{"compound": "TiBrI₂", "space_group": "Amm2, no. 38", "system": "Pb on the Ti site, 1 in 8", "method": "r²SCAN+D3(BJ)", "remark": "doubtful: two programs disagree under rev-vdW-DF2", "lattice constant c [Å]": 7.134}
{"compound": "TiCo4Al5", "space_group": "P4/mmm", "system": "neutral Ti-on-Co antisite (site 2 of 2), 40-atom cell", "method": "DFT (PBEsol)", "density of states within about 0.4 eV of the Fermi level [states/eV per atom]": 0.628}
{"compound": "K₄Li₃AgTi₂S₈", "space_group": "P1, no. 1", "method": "DFT (PBEsol)", "remark": "doubtful: the gap is so narrow that the bands may be inverted", "hole mass (harmonic mean over directions) [m_e]": 1.610}
{"compound": "SrPd₄Si₂", "space_group": "P4₂/mnm, no. 136", "system": "neutral Pd vacancy, 28-atom cell, from the pure elements", "method": "MACE-MPA-0 (machine-learned potential)", "formation energy [eV]": 1.8}
{"compound": "KZrTe₂", "system": "(11-20)-oriented slab, about 8 Å thick (on the ordered crystal's own axes), with Na for the outermost K", "method": "DFT (PBEsol)", "density of states within about 0.2 eV of the Fermi level [states/eV per atom]": 0.587}
{"compound": "SnPtGe", "space_group": "F-43m, no. 216", "system": "neutral Ge vacancy, 24-atom cell, from the pure elements", "method": "DFT (PBEsol)", "remark": "doubtful", "formation energy [eV]": 0.5}
{"compound": "(110)-oriented ordered In₀.₅Ga₀.₅Bi surface", "space_group": "I-42d, no. 122", "system": "9.2 Å film", "method": "DFT (PBEsol)", "ionization potential [eV]": 4.1}
{"compound": "Mg₁₅Y", "space_group": "P-6m2, no. 187", "method": "HISS", "density of states within about 0.4 eV of the Fermi level [states/eV per atom]": 0.385}
{"compound": "Mg8Pt2Bi3", "space_group": "Cmmm", "system": "neutral Mg-on-Pt antisite, 26-atom cell", "method": "DFT (PBEsol)", "density of states within about 0.4 eV of the Fermi level [states/eV per atom]": 0.352}
{"compound": "antifluorite Mg₂Si", "system": "S on the Si site, 1 in 16", "method": "DFT (PBEsol)", "remark": "doubtful", "net spin moment of the cell [μB]": 0.484, "largest spin moment on one atom [μB]": 0.010}
{"compound": "VCo₂Si₃", "space_group": "R3m, no. 160", "system": "Fe on the Co site (next to 5 Si and 3 V), 1 in 8", "method": "DFT (PBEsol)", "substitution energy [eV]": 0.5}
{"compound": "MgLa₂RhO₆", "space_group": "P2₁/c, no. 14", "method": "r2SCAN meta-GGA", "largest spin moment on one atom [μB]": 0.560}